With optB88-vdW//rev-vdW-DF2, we obtain for CH3CH2O adsorbed on Ir(111) already carrying 7.8 Cl adatoms per square nanometre (in-plane cell area 1.03 nm²) (remark: the same calculation in rev-vdW-DF2 missed its lab check on clean surfaces; the layer rearranges into a higher form than its reference, and a lower one may exist; the search may have missed a lower arrangement of the layer) a formation energy relative to CH4(g), H2O(g) and H2(g) of 1.94 eV and an E_ads − E_ads(clean surface), positive if weaker of 0.54 eV.
With DD-PBE0, we obtain for fluorine interstitial (F_i) in a-In-Ga-Zn-O with In:Ga:Zn = 2:3:1 (site where it relaxes to a fluoride ion in charge state -1, F coordinated to two In atoms at 2.12 and 2.17 Å, EF at the CBM, relative to ½F2) (remark: a learned potential made the glass; not checked against measurements; one site in one model; includes a lasting rearrangement of the glass) a defect formation energy, q = -1 of -3.14 eV.
Calculations on interstitial H near the interface of pseudomorphic Si on Si0.75Ge0.25(001) (2.7 Å into the Si0.75Ge0.25 from interface 1, bonded to 2 Si at charge +1, bonded to 1 Si at charge -1, Fermi level at the VBM of Si0.75Ge0.25, against H2 molecules) with HISS (remark: one site in one model; not checked against measurements) yield a formation energy (q = +1) of 0.86 eV, a formation energy (q = 0) of 1.82 eV and a formation energy (q = -1) of 2.52 eV.
Calculations on interstitial H in non-crystalline In-Sc oxide of metal ratio In:Sc = 5:1 (average over sites, Fermi energy at the conduction band bottom, with respect to ½H2) with DFT-HSE06 (remark: a learned potential made the glass; not checked against measurements; some of its traps are shallow in r2SCAN, and may ionise in a larger cell) yield a defect formation energy, q = -1 of 0.71 eV.
With optB88-vdW//rev-vdW-DF2, we obtain for Ru(acac) adsorbed on Al-terminated RuAl(100) precovered with 13.6 O per nm² (1.61 nm² cell, acac: acetylacetonate) (remark: the same calculation in rev-vdW-DF2 missed its lab check on clean surfaces; the surface itself rearranges; the layer rearranges into a lower form than its reference; an adsorbed atom has sunk below the surface; the layer has a lower arrangement that the search missed; the search may have missed a lower arrangement of the layer; may include a further rebuilding of the surface) a formation energy relative to Ru(s), CH4(g), H2O(g) and H2(g) of 3.39 eV.
With PBEsol on r²SCAN geometries, we obtain for a neutral missing aluminum atom in OsAl (No. 221) (remark: not checked against measurements; the vacancy reconstructs) a formation energy relative to bulk Al of 3.01 eV.
Calculations on an N vacancy near the interface of Al2O3 on Al0.25Ga0.75N(0001) (6.1 Å into the Al0.25Ga0.75N from interface 2, the N face, (000-1), of Al0.25Ga0.75N against Al2O3, at a site bonded to 1 Al + 3 Ga, Fermi level at the VBM of Al0.25Ga0.75N, against N2 molecules) with HISS (remark: one site in one model; not checked against measurements) yield a formation energy (q = +3) of -0.97 eV, a formation energy (q = +2) of 0.26 eV, a formation energy (q = +1) of 1.30 eV and a formation energy (q = -1) of 9.11 eV.
Calculations on an O vacancy near the interface of HfO2/SiO2 on the (001) surface of Si (0.8 Å into the amorphous SiO2 from interface 3, the second interface of SiO2 with HfO2, at a site bonded to 2 Hf + 1 Si, Fermi level at the VBM of Si, against O2 molecules) with DFT-r2SCAN (remark: one site in one model; the defect moves or rebonds away from this site; not converged with the cell's size; not checked against measurements) yield a formation energy (q = 0) of 5.42 eV.
With DFT-HSE06, we obtain for H interstitial near the Si(001) interface with HfO2 (0.2 Å into the Si from interface 1, the upper (001) face of Si against HfO2, bonded to 1 O at charge +1, bonded to 2 Hf at charge -1, Fermi level at the VBM of Si, against H2 molecules) (remark: one site in one model; its depth differs with its charge; not checked against measurements) a formation energy (q = +1) of -1.17 eV and a formation energy (q = -1) of 1.69 eV.
With HISS, we obtain for interstitial Cl in non-crystalline InGaZnO4 (site where it relaxes to chloride at q = -1, with Cl–Zn bonds of 2.42 and 2.45 Å, Fermi level at the CBM, referenced to ½Cl2) (remark: a learned potential made the glass; not checked against measurements; one site in one model; includes a lasting rearrangement of the glass) a defect formation energy, q = -1 of -1.53 eV.
Calculations on the SiBrCH3 adsorbate on a Si/Ti-terminated (131) slab of C54-type TiSi2 (bulk axes a < b < c) with optB88-vdW//rev-vdW-DF2 (remark: the same calculation in rev-vdW-DF2 missed its lab check; some starts fell apart, so it may be short-lived) yield a ΔE_form (ref. CH4(g), SiH4(g), HBr(g), H2(g)) of -1.90 eV.
With RPBE//rev-vdW-DF2, we obtain for Ta(CH3O)2(NH2) adsorbed on N-terminated ε-TaN(10-11) (remark: the same calculation in rev-vdW-DF2 missed its lab check) a ΔEf (vs. Ta(s), CH4(g), H2O(g), NH3(g), H2(g)) of -0.77 eV.